DFT results

Task: estimate the r²SCAN on HSE06 geometries result for Cd on Ga's site next to a vacancy of P in zinc-blende GaP [F-43m] (charge +1, spin 1/2, about Cs symmetry, nucleus: P with 4 Ga at 2.36 Å, 5.79 Å from the atom with the most spin, mean of 2 alike) (remark: this charge is never the stable one; the isotropic part lacks core polarization).
Answer: isotropic hfcc a(³¹P) 15.2 MHz and b(³¹P) (A∥ = a + 2b) 1.40 MHz